First-principles data

Within GGA-PBEsol, HfO2:Al (Pca2₁, 12.5% cation-site substitution, 3.12% of O sites vacant for charge balance) (σ = 0, single SQS configuration, Hf28Al4O62) (remark: a more distorted form of the stress-free polar phase is lower) is found to have a mean static permittivity (at fixed strain) of 24.6, a static permittivity along the long axis a (at fixed strain) of 19.7, a static permittivity along b (at fixed strain) of 25.5 and a static permittivity along the polar axis c (at fixed strain) of 28.7. m-phase ZrO2 (P21/c), La dopant at 6.25% of cation sites, O vacancies at 1.56% (charge-compensating) and 1.56% (uncompensated) of O sites (σ = 0, single SQS configuration, Zr30La2O62) was studied in r²SCAN (remark: not checked against measurements), where its mean static permittivity (at fixed strain) equals 21.4, its mean optical permittivity equals 5.24, its lowest principal static permittivity (at fixed strain) equals 17.8, its middle principal static permittivity (at fixed strain) equals 22.3 and its highest principal static permittivity (at fixed strain) equals 24.2. P21/c Hf0.5Zr0.5O2 with 6.25% of the cations replaced by Ga and 6.25% by Ta (σ = 0, single SQS configuration, Hf14Zr14Ga2Ta2O64) was studied in HSE, where its mean static permittivity (at fixed strain) equals 18.9, its lowest principal static permittivity (at fixed strain) equals 15.9, its middle principal static permittivity (at fixed strain) equals 19.5 and its highest principal static permittivity (at fixed strain) equals 21.1. Within GGA-PBEsol, Y-substituted SrTiO3 perovskite (2 Y replacing Sr, 1 Sr vacancy, 8-f.u. cell) (lowest arrangement found, stress-free, space group Pmm2, pseudocubic axes a ≤ b ≤ c, single domain at 0 K and fixed strain) (remark: the same calculation in r2SCAN+rVV10 missed its lab check; the cell is polar, so this may be a frozen ferroelectric's response; omits the quantum motion that keeps real SrTiO3 non-polar) is found to have a mean static permittivity of 60.5, a static permittivity along a of 76.4, a static permittivity along b of 81.6 and a static permittivity along c of 23.4.